Simulation summary

Within dielectric-dependent r²SCAN hybrid on r²SCAN geometries, interstitial Na at the threading screw (c-type) dislocation in AlN (space group P63mc) (Burgers vector [0001], line along [0001], lowest core structure found, one defect per 10.0 Å of line) (remark: the same calculation in r2SCAN missed its lab check in Si; the core shifts or is rebuilt, so it depends on the defects' spacing) is found to have a binding energy to the dislocation (positive = attractive) for a mid-gap Fermi level, charge state -1 at the core and +1 in the bulk of 4.06 eV. the reaction AlH(CH3)2* → Al(CH3)2* + H* on Al-terminated Al3Ti(110) precovered with 17.1 Al per nm² (1.4 nm² cell) was studied in harmonic transition-state theory on rev-vdW-DF2 (remark: this method missed its lab check on clean surfaces' barriers), where its lg(k_fwd/s⁻¹) at 200 °C equals 8.1, its lg(k_fwd/s⁻¹) at 300 °C equals 8.9, its lg(k_fwd/s⁻¹) at 400 °C equals 9.4, its lg(k_rev/s⁻¹) at 300 °C, site-normalised, unit coverages equals 10.6 and its log10 of the reactive sticking probability at 300 °C equals 0.0.